formula & space group & method & CBM effective mass [m_0] \\
\hline
Zn$_6$S$_2$TeSe$_3$ & No. 1 & r2SCAN & 0.14 \\
TlCaSbCl$_6$ & No. 149 & MVS & 1.29 \\
CdMgSeS & No. 1 & PBEsol & 0.16 \\
Ba$_2$Se$_2$S & No. 36 & PBEsol & 0.48 \\